Calculated properties

At the DD-r2SCANH level, monoclinic InSc$_{3}$STe$_{5}$ [Cm] shows a computed bandgap energy of 0.9 eV.

At the GW (G0W0@r2SCAN) level, monoclinic SbS$_{2}$ [C2/m] ((001) biaxial strain, ε = -3%) shows a computed bandgap energy of 1.8 eV.

According to B1WC, trigonal SnAs$_{4}$Se$_{7}$ [P$\bar{3}$m1] (under uniaxial strain of +2.4% in the [11$\bar{2}$0] direction) (remark: doubtful) has a computed bandgap energy of 0.6 eV.

At the mBJ level, CsAuHgSe2 [Cmme] shows a computed bandgap energy of 1.9 eV.

According to WC, monoclinic Cu$_{4}$ZnHgSn$_{2}$Se$_{6}$Te$_{2}$ [Cm] (under uniaxial strain of -1.5% in the [010] direction) has a computed bandgap energy of 0.0 eV.

At the DD-r2SCANH level, C16F8I2 [P21/c] (at 8 GPa) shows a computed bandgap energy of 3.3 eV.

At the vdW-DF-cx level, tetragonal La$_{4}$Pb$_{2}$O [I4/mmm] (under uniaxial strain of -2.4% in the [100] direction) shows a computed bandgap energy of 0.0 eV.

According to DFT-PBEsol, monoclinic TiAl$_{5}$TaCr$_{2}$ [Cm] has a computed bandgap energy of 0.0 eV.

According to revPBE0, Ba5Se4Te [I4/m] has a computed bandgap energy of 3.4 eV.

According to PBE0@PBE, trigonal Mo$_{4}$SeTe$_{7}$ [P3m1] ((0001) biaxial strain, ε = -2.4%) has a computed bandgap energy of 1.7 eV.

At the DD-RSH-CAM level, tetragonal RbKH$_{2}$I$_{4}$ [I4] shows a computed bandgap energy of 5.9 eV.

According to DFT-HSE06, trigonal SrPbTeO$_{6}$ [P312] (in the unit cell of SrSnTeO$_{6}$) has a computed bandgap energy of 3.9 eV.

At the DFT (LDA) level, monoclinic NbTaS$_{2}$Se$_{2}$ [C2/m] shows a computed bandgap energy of 0.0 eV.

According to HSE06+D3(BJ), monoclinic C$_{5}$H$_{4}$N$_{2}$O$_{2}$ [P2$_{1}$/m] (at 2 GPa) has a computed bandgap energy of 4.3 eV.

According to DFT-HSE06, orthorhombic CrRuP [Pnma] (biaxially strained by +2.4% in the (001) plane, cell otherwise fixed) has a computed bandgap energy of 0.2 eV.

At the SG4 level, orthorhombic Nb$_{6}$Ni$_{3}$Pt [Amm2] (at 8 GPa) shows a computed bandgap energy of 0.0 eV.